| crystal | symmetry | case | functional | result |
|---|---|---|---|---|
| Ag2NaPd3O6 | P2/m | - | DFT (LDA) | V/N 12.9 Å3/atom |
| InAgAuMg | F-43m | in the MgIrAgIn lattice | DFT-HSE06 | theoretical E_gap 0.00 eV |
| Al3PtZr2 | Cmmm | - | r²SCAN+SOC | V/N 17.5 Å3/atom |
| MgCdGe2As4 | I-4 | +2% uniaxial strain along [100], other dimensions held | PBE0 | theoretical lowest direct band-gap energy E_dir 1.499 eV; strain-induced change in total energy 2.893 meV/atom; σ_uniaxial (tensile > 0) 1.844 GPa |